Computed values

PBEsol gives orthorhombic Ti2TaAl9 in Fmmm a DOS within ~0.4 eV of E_F of 0.351 states/eV per atom, a VRH shear modulus G of 100.3 GPa, a Young's modulus (Voigt–Reuss–Hill average) of 235.6 GPa, a ν (Hill average) of 0.175, an aggregate compressional wave velocity V_P of 7.426 km/s and a v_t (polycrystal) of 4.660 km/s.

HSE12s gives monoclinic Y3As2Se in C2/m a DOS within ~0.4 eV of E_F of 0.247 states/eV per atom.